compound & space group & method & result \\
\hline
LaCr4N4 & I4/m & r2SCAN & average on-site plus induced spin moment μs per Cr 2.4 Bohr magnetons \\
K2LiTiBr6 & P2_1/c & r2SCAN+U+rVV10 & average on-site plus induced spin moment μs per Ti 1 Bohr magnetons \\
K2AgFeCl6 & P2_1/c & r2SCAN+U+rVV10 & average on-site plus induced spin moment μs per Fe 5 Bohr magnetons \\
K2NiZr2F12·6H2O & P2_1/c & r2SCAN+U & average on-site plus induced spin moment μs per Ni 2 Bohr magnetons \\
LiCoP2O7 & P21 & r2SCAN+U & average on-site plus induced spin moment μs per Co 4 Bohr magnetons \\
CoNb4S8 & P6_3/mmc & r2SCAN & average on-site plus induced spin moment μs per Co 2.17 Bohr magnetons \\
CuZn(OH)3Cl & P2_1/m & r2SCAN+U+rVV10 & average on-site plus induced spin moment μs per Cu 1 Bohr magnetons \\
MnGeN2 & Pna21 & r2SCAN & average on-site plus induced spin moment μs per Mn 4.79 Bohr magnetons \\